Task: estimate the rev-vdW-DF2//r2SCAN+rVV10 result for the reaction Zn(C2H5)2(g) + H* → ZnC2H5* + C2H6(g) (exchange with a surface group; the molecule's C atom bonds to the surface group's H atom, and the rest of the molecule stays on the surface) at a surface P atom on H-covered In0.5Ga0.5P(001)-2×2 (one H on each dimer, 1.28 nm² cell) (remark: not checked against measurements; one random arrangement of the alloy).
Answer: reaction barrier with respect to the adsorbed initial state 0.75 eV, E(TS) − E(separated reactants) 0.12 eV, back-reaction barrier from the surface-bound products 1.43 eV and overall barrier height including desorption, max(Ej − Ei) over all states i and later states j 0.75 eV

Task: estimate the r2SCAN with HSE06 band edges result for interstitial Pd in BN (space group F-43m) (remark: a lower state may be missing; less sure for a partly filled d or f shell; an unsure finite-size correction; the host's gap may be too narrow).
Answer: (3+/2+) defect level above the top of the valence band 0.73 eV and (3+/2+) defect level below the bottom of the conduction band 5.06 eV